Computed values

MnSi₂Th [#63] by DFT-r2SCAN → bulk modulus 102 GPa
Ag2BeGeS4 [I-4] by r2SCAN+rVV10 → bulk modulus 74 GPa
AlN₂OTi₄ [#194] by DFT-r2SCAN → bulk modulus 198 GPa
SeSi₂ [#59] by r2SCAN+rVV10 → bulk modulus 40 GPa